Compound  Case  Functional  Remark  Monolayer thickness (from the uncoated surface's top atom to the molecules', not counting H) [Å]
bare WC(0001), ending in W  ordered monolayer of the phosphonic acid C18H39O3P (R-PO(OH)2 → RPO3H* + ½ H2, R = octadecyl), grafting density 3.9 molecules/nm², 2 per simulation cell  rev-vdW-DF2  this kind of calculation missed its lab check  19.0
bare tetragonal SrTiO3(001), SrO-ended  ordered monolayer of the alcohol C10H5F17O (R-OH → RO* + H*, R = 1H,1H,2H,2H-perfluorodecyl, H* on a surface anion), grafting density 3.3 molecules/nm², 1 per simulation cell  rev-vdW-DF2  this kind of calculation missed its lab check  12.8
bare TiC(100)  ordered monolayer of the phosphonic acid C8H19O3P (R-PO(OH)2 → RPO3H* + ½ H2, R = octyl), 3.57 molecules per nm², 1 per cell  rev-vdW-DF2  this kind of calculation missed its lab check  9.4
clean θ-TaN(0001) slab terminated in Ta  ordered monolayer of the thiol C8H18S (R-SH → RS* + ½ H2, R = octyl), grafting density 4.48 molecules/nm², 1 per simulation cell  rev-vdW-DF2  this kind of calculation missed its lab check  9.6
bare Rh(111)  ordered monolayer of the phosphonic acid C11H25O4P (R-PO(OH)2 → RPO3H* + ½ H2, R = 11-hydroxyundecyl), 4.02 molecules per nm², 1 per cell  rev-vdW-DF2  this kind of calculation missed its lab check  13.4
clean RuAl(110) surface  ordered monolayer of the carboxylic acid C7HF5O2 (R-COOH → RCOO* + ½ H2, R = pentafluorophenyl), grafting density 3.19 molecules/nm², 2 per simulation cell  rev-vdW-DF2  this kind of calculation missed its lab check; r2SCAN+rVV10's magnetism here may be an artefact  8.4
(111) face of bare nickel  ordered monolayer of the alkyne C20H38 (R-C≡CH → RCC* + ½ H2, R = octadecyl), grafting density 3.85 molecules/nm², 1 per simulation cell  rev-vdW-DF2  this kind of calculation missed its lab check  17.7
α-Al2O3(0001) hydroxylated to 15.3 bridge-bonded OH per nm²  ordered monolayer of the aminosilane C16H34F3NSi (O-H* + R-SiMe2(NMe2) → O-SiMe2R* + HNMe2, R = 12,12,12-trifluorododecyl), grafting density 3.41 molecules/nm², 2 per simulation cell  rev-vdW-DF2  this kind of calculation missed its lab check  13.8